transition-state theory on RPBE//r2SCAN+rVV10 gives the etch step (*O)3SiH + HCl(g) → (*O)2SiHCl + *OH (HCl breaking the Si-O back bond) on (101) surface of α-cristobalite SiO2 with a single-silanol density of 4.9 nm⁻² (1.63 nm² surface cell) (remark: r2SCAN+rVV10 missed its lab check on barriers) a log₁₀[r(1 Torr, 25 °C)/s⁻¹] for reaction from the gas phase (r per free site) of -22.0, a log₁₀[r(1 Torr, 250 °C)/s⁻¹] for reaction from the gas phase (r per free site) of -11.6, a log₁₀[r(1 Torr, 600 °C)/s⁻¹] for reaction from the gas phase (r per free site) of -5.9 and a log₁₀ of the surface reaction rate constant k (s⁻¹) from the adsorbed state at 25 °C of -14.4.